Calculated properties

r2SCAN on r2SCAN+rVV10 geometries gives a surface W atom (bonded to 10 W, and to Si of the adsorbate; level with the adsorbate-free surface's top heavy atom) beside reacted SiMe3Cl (split into C3H9Si (on W) and Cl (on W)) on clean (110) surface of tungsten (at a coverage of 0.88/nm²) (remark: other products may be lower) an atoms-in-molecules (AIM) charge on W in the ground state of 0.04 e and a final-state partial charge on W from Bader analysis, including the charge of the core hole of -0.58 e.